Simulation summary

| Crystal | Symmetry | Case | Theory | Result |
|---|---|---|---|---|
| MgHg2STe2 | Cm | - | PBEsol | bulk modulus K 44 GPa |
| Hg2Cd2S2TeSe | Cm | R3m order | PET-OMAD-S (machine-learned potential) | cell volume per atom 28 Å³/atom |